Computed values

rev-vdW-DF2 run on TiSn2TaSe6S2 (Pm) finished: density of states within about 0.4 eV of the Fermi level = 0.293 states/eV per atom, energy of mixing from TiSn2TaS8 and TiSn2TaSe8 in the P2/m structure = -9.244 meV/atom